A Zn atom (neighbours O at 1.95, 1.99, 2.04 and 2.09 Å; nearest metal Ga at 2.78 Å; 2.13 Å from the defect) at an O vacancy (charge +2; the missing O was bonded to 1 Ga and 3 Zn; nearest metals Zn at 2.1 Å, Zn at 2.6 Å, Zn at 2.7 Å, Ga at 2.9 Å and In at 3.5 Å) in a-InGaZnO4 was studied in r²SCAN (remark: such values missed their lab check; a learned potential made the glass), where its quadrupole coupling C_Q of ⁶⁷Zn equals 21.9 MHz and its field-gradient asymmetry η equals 0.32.